Calculated properties

A Cl interstitial defect (Cl_{i}) in NbC (Fm-3m, no. 225) (alternative low-energy site, Cl kicks out a host C atom and occupies its site, coordinated by 6 Nb and 13 C, 0.10 Å from the nearest ideal C position, with host C displaced off-lattice) was studied in DFT-r2SCAN, where its d_min(Cl-Nb) equals 2.52 Å and its d_min(Cl-C) equals 2.94 Å.